1. tetragonal Ga2In2SbAs3 [No. 99]: HSE06 theoretical energy gap 0.0 eV
2. orthorhombic NiRuCoAl [No. 47]: r2SCAN (remark: doubtful) E_f -0.3 eV atom⁻¹